1. cubic CaInF₆ (Fm3̄m): PET-MAD-S 1.6 (machine-learned potential) volume per atom 20.0 Å^3/atom
2. PtOF2 (Pca21): SevenNet-l3i5+D3(BJ) (machine-learned potential) volume per atom 11.5 Å^3/atom
3. SrY2F8 (C2), (001) surface, 10.3 Å film: r2SCAN ionisation energy 8.52 eV
4. monoclinic Sn₂Pb₃HgSe₆ (C2/m): PBEsol D(E) averaged from about 0.4 eV below to about 0.4 eV above EF 0.210 states/eV per atom
5. tetragonal bismuth oxytelluride (I4/mmm), tantalum dopant on a bismuth site, 1/10 substitution: r2SCAN substitution energy -1.08 eV
6. monoclinic Sc₂GaAlN₄ (Pm), neutral vacant nitrogen site (next to 1 Al, 2 Ga and 1 Sc), supercell of 32 atoms: PBEsol (remark: doubtful: the moment doesn't fit the electron count, so bands are partly filled on this k-mesh) net spin magnetisation per cell 0.556 μ_B, largest atomic spin magnetic moment 0.047 μ_B
7. orthorhombic CsKPt₂O₄ (Amm2), (010)-oriented surface, 5.1 Å thick layer: MACE-MPA-0 (machine-learned potential) E_surf 0.13 J m⁻²
8. monoclinic Ag₂HgSnSTe₃ (Cm), indium dopant on a mercury site, 1/4 substitution: r2SCAN calculated energy of the lowest unoccupied state relative to the highest occupied state 0.000 eV
9. hexagonal Ir₂B₃ (P6₃/mmc), (101̄0)-oriented surface, 10.7 Å thick layer: PBEsol work function φ 5.26 eV
10. triclinic Ba₅Sr₄Ca₄ (P1̄): r2SCAN D(E) averaged from about 0.4 eV below to about 0.4 eV above EF 1.337 states/eV per atom
11. CoAsO4 (C2/m), sheet, 2 layers: HSE06+D3 E_vac − E_CBM 5.20 eV
12. tetragonal Ag₂TaNbO₆ (P4/mmm): r2SCAN volume per atom 12.4 Å^3/atom
13. orthorhombic CsC (Pnma), (010)-oriented surface, 7.4 Å thick layer: PBEsol (remark: doubtful: the cells may differ in a second way, such as a distortion that only some of them made, so their differences needn't come from the stated change) E_surf 0.23 J m⁻²
14. triclinic Rb₂TeSeS₄ (P1): WC electron effective mass m* 0.87 m_e
15. ScPtGa (Pnma), (010) surface, 4.3 Å film: r2SCAN E_surf 1.61 J m⁻²
16. trigonal SrMgAg₂Zn₂ (P3̄m1), (112̄0)-oriented surface, 6.8 Å thick layer: r2SCAN mean nearest-neighbour (NN) spacing 2.775 Å, film thickness (nucleus to nucleus) 4.535 Å, separation of the closest pair of atoms 2.595 Å